Computed values

| formula | space group | functional | result |
|---|---|---|---|
| ordered YMg0.25Zn0.75 | Pmmm | r²SCAN | ΔEf -0.30 eV per atom |
| ZrVSb | I4/mmm | r²SCAN | net magnetization 0.00 Bohr magnetons per atom |
| RbPuOsO6 | Imma | r²SCAN | V/N 16.4 Å³/atom |
| Pd3AuBi2Sb6 | R-3 | r²SCAN | real part of the relative permittivity at 633 nm -3.0; ε2 at 633 nm 33 |
| Rb3NaTi2Cl9 | Cm | r2SCAN+U+rVV10 | Nv at room temperature 3.7e+20 cm^-3; energy separation to the next valence band of the same spin 0.04 eV; energy separation between the spin-up and spin-down valence-band maxima 2.73 eV |
| Ti5In2Si2 | Cmce | r²SCAN | Im ε_inter at ħω = 0.5 eV 62; Im ε_inter at ħω = 0.75 eV 43; Im ε_inter at ħω = 1 eV 31; Im ε_inter at ħω = 1.25 eV 25; Im ε_inter at ħω = 1.5 eV 24; Im ε_inter at ħω = 2 eV 19 |
| HfNiB3 | Cmcm | r²SCAN | ρ × λ (worst axis) 37.4 ×10⁻¹⁶ Ω m² |
| YMnRuP2 | I-4m2 | r²SCAN | ΔEf -1.01 eV per atom |